A Fe atom occupying a Mn lattice site in Mn2AlB2 (manganese aluminium boride) in P4/mbm (1 in 12) was studied in GGA-PBEsol, where its electronic DOS in a window of about ±0.4 eV centered on the Fermi energy equals 0.534 states/eV per atom, its degree of spin polarisation around EF equals 30.94 %, its M_tot per cell equals 6.416 μ_B and its largest on-site spin moment equals 1.234 μ_B.